When NbTaCSi [R3m] (under 10 GPa) is calculated with r²SCAN, the density of electronic states g(E) within roughly 0.2 eV on either side of the Fermi level is 0.619 states/eV per atom and the average band velocity magnitude at EF is 5.198 10⁵ m/s.
We ran PBE on CaF2-type PtGa2 and found that its density of electronic states g(E) within roughly 0.2 eV on either side of the Fermi level is 0.419 states/eV per atom, its average band velocity magnitude at EF is 9.734 10⁵ m/s, its direction-averaged Drude plasma frequency is 7.928 eV and its direction-averaged resistivity scaling figure of merit (ρ0λ) is 8.300 10⁻¹⁶ Ω m².
When GaAl2As2Bi [P3m1] (lattice fixed to that of GaAl2As2Sb) is calculated with LDA, the density of electronic states g(E) within roughly 0.2 eV on either side of the Fermi level is 0.036 states/eV per atom, the polycrystalline shear modulus in the Voigt-Reuss-Hill approximation is 35.24 GPa, the VRH Young's modulus is 90.41 GPa, the elastic constant C11 is 121.8 GPa, the elastic constant C12 is 46.37 GPa and the elastic constant C13 is 37.98 GPa.
When NiAs-type MoN [P63/mmc] is calculated with SCAN, the density of electronic states g(E) within roughly 0.2 eV on either side of the Fermi level is 0.442 states/eV per atom and the average band velocity magnitude at EF is 7.447 10⁵ m/s.
We ran PBE on VNbCN [R3m] and found that its density of electronic states g(E) within roughly 0.2 eV on either side of the Fermi level is 0.416 states/eV per atom and its average band velocity magnitude at EF is 4.653 10⁵ m/s.
We ran optB88-vdW on AlNbZr2H6 [Amm2] (under 1.5 GPa) and found that its density of electronic states g(E) within roughly 0.2 eV on either side of the Fermi level is 0.299 states/eV per atom.
We ran WC on LaAl2Zn2 [P-3m1] and found that its density of electronic states g(E) within roughly 0.2 eV on either side of the Fermi level is 0.759 states/eV per atom.
When ordered Ga2S1.5Se1.5 [P2/m] is calculated with revPBE+D3(BJ) (remark: doubtful), the density of electronic states g(E) within roughly 0.2 eV on either side of the Fermi level is 0.158 states/eV per atom.
When a 2D form of ReTeSe is calculated with r²SCAN, the density of electronic states g(E) within roughly 0.2 eV on either side of the Fermi level is 0.763 states/eV per atom and the average in-plane Young's modulus of the sheet is 88.30 N/m.
We ran PBEsol on Si3GeSn2 [Imm2] and found that its density of electronic states g(E) within roughly 0.2 eV on either side of the Fermi level is 0.081 states/eV per atom.
When CdSnS2 [P4mm] (under 0.5 GPa) is calculated with LDA (remark: doubtful), the density of electronic states g(E) within roughly 0.2 eV on either side of the Fermi level is 0.185 states/eV per atom.
We ran PBE+D3(BJ) on MgSiSb2 [R3m] and found that its density of electronic states g(E) within roughly 0.2 eV on either side of the Fermi level is 0.331 states/eV per atom and its average band velocity magnitude at EF is 3.727 10⁵ m/s.
We ran PBE+D3(BJ) on ordered SnSe1.5Te0.5 [P3m1] and found that its density of electronic states g(E) within roughly 0.2 eV on either side of the Fermi level is 0.513 states/eV per atom.
When HfSSe [P63mc] is calculated with PBE+D3(BJ) (remark: doubtful), the density of electronic states g(E) within roughly 0.2 eV on either side of the Fermi level is 0.107 states/eV per atom.
When PbWS3Se [P3m1] (under 3 GPa) is calculated with r²SCAN, the density of electronic states g(E) within roughly 0.2 eV on either side of the Fermi level is 0.566 states/eV per atom.
When LiAuSb [P4/nmm] is calculated with BLYP, the density of electronic states g(E) within roughly 0.2 eV on either side of the Fermi level is 0.599 states/eV per atom.